Calculated properties

IrF adsorbed on the Ir (100) facet was studied in optB88-vdW//rev-vdW-DF2 (remark: the same calculation in rev-vdW-DF2 missed its lab check), where its formation energy with Ir(s), HF(g) and H2(g) as reference states equals -0.30 eV.